Simulation summary

[HSE] BN (space group F-43m), O on N's site next to a vacancy of B, charge 0, spin 1, about C3v symmetry, nucleus: B with 4 N at 1.56 Å, 2.89 Å from the atom with the most spin, mean of 3 alike (remark: in a test radical the isotropic part was over 25% off the all-electron value): isotropic ¹¹B hyperfine coupling constant = -1.04 MHz, axial part b of the boron-11 hyperfine tensor (where A∥ = a + 2b) = 0.38 MHz
[HSE] aluminum nitride, B–B complex (B_Al–B_Al), charge -1, spin 1/2, about C1 symmetry, nucleus: B with 4 N at 1.52 to 1.72 Å, part of the defect, 3.79 Å from the atom with the most spin (remark: this charge is never the stable one; in a test radical the isotropic part was over 25% off the all-electron value): isotropic ¹¹B hyperfine coupling constant = -0.14 MHz, axial part b of the boron-11 hyperfine tensor (where A∥ = a + 2b) = 0.27 MHz